* IrSi<sub>2</sub> (Fm-3m): PBEsol bulk modulus B 197 GPa
* Ge<sub>17</sub>Se<sub>2</sub> (P-3m1): r2SCAN+rVV10 bulk modulus B 70 GPa
* GeAs2O7 (P21/c): r2SCAN+rVV10 bulk modulus B 54 GPa
* kesterite ZnAg<sub>2</sub>SiS<sub>4</sub>, (123) slab: r2SCAN+rVV10 surface formation energy 0.7 J m⁻²
* VMg<sub>2</sub>N<sub>3</sub> (Cmc2<sub>1</sub>): r2SCAN+rVV10 magnetic moment per atom 0.0 Bohr magnetons per atom
* Co<sub>7</sub>CaSi<sub>3</sub> (I4/mmm): r²SCAN bulk modulus B 148 GPa
* ZnGeI<sub>2</sub>Br<sub>4</sub> (C2/c): r²SCAN mean atomic volume 42 Å^3/atom
* La2SnO2 (I4/mmm): r2SCAN+rVV10 crystallographic density D<sub>x</sub> 6.03 g/cm3, E<sub>hull</sub> (compound itself excluded from the hull) 5 meV per atom, cohesive energy 6.30 eV atom⁻¹, total DOS at the Fermi energy 0.32 per eV per atom
* Mg5TeSe4 (I4/mmm): r²SCAN ion-clamped dielectric constant (r²SCAN) 6.11
* Cd<sub>4</sub>GeSi<sub>3</sub>SbAs<sub>7</sub> (P1): r2SCAN+rVV10 magnetic moment per atom 0.0 Bohr magnetons per atom
* IrAlF<sub>6</sub> (P2<sub>1</sub>/c): HSE06 calculated bandgap energy 3.8 eV
* Cu<sub>4</sub>S<sub>3</sub> (R-3m), (11-20) slab: PBEsol E<sub>vac</sub> − E<sub>F</sub> 5.2 eV
* Tb<sub>2</sub>BaO<sub>4</sub> (Cmcm): r²SCAN elastic shear modulus 58 GPa, modulus of elasticity 150 GPa
* MoAlHg<sub>2</sub>Mg<sub>8</sub>Te<sub>12</sub> (P1): r2SCAN+rVV10 largest local moment 3.18 μ_B, spontaneous magnetization 0.00 T, min(E<sub>non</sub>-FM) − E<sub>FM</sub> -3 meV per magnetic atom
* Al<sub>4</sub>Au<sub>3</sub>Os<sub>2</sub>Co (P4/nmm): r²SCAN mean atomic volume 14 Å^3/atom
* Hf<sub>2</sub>N<sub>2</sub>Te (I4/mmm), (105) slab: PBEsol surface formation energy 0.8 J m⁻²
* Ca<sub>3</sub>Cs<sub>4</sub>I<sub>10</sub> (I4/mmm), (001) slab: r2SCAN+rVV10 surface formation energy 0.1 J m⁻²
* Hf<sub>3</sub>Lu<sub>4</sub>O<sub>12</sub> (P-1): r²SCAN magnetic moment per atom 0.0 Bohr magnetons per atom
* ScCsTe<sub>4</sub> (P4/nbm): r2SCAN+rVV10 magnetic moment per atom 0.0 Bohr magnetons per atom
* PbGd15O24 (P1): r²SCAN E<sub>f</sub> -3.5 eV atom⁻¹
* VNi<sub>23</sub>Mg<sub>12</sub>O<sub>36</sub> (Cm): r2SCAN+U crystallographic density D<sub>x</sub> 5.68 g/cm3, E<sub>hull</sub> (compound itself excluded from the hull) 19 meV per atom
* Os<sub>5</sub>Gd<sub>2</sub>NaSi<sub>5</sub> (P4/nmm): r²SCAN elastic shear modulus 63 GPa, modulus of elasticity 160 GPa
* Rh<sub>2</sub>Cd<sub>2</sub>O<sub>7</sub> (Fd-3m): r²SCAN calculated bandgap energy 0.0 eV
* Hf3VC3N (I4132), (100) surface: r²SCAN surface formation energy 1.6 J m⁻²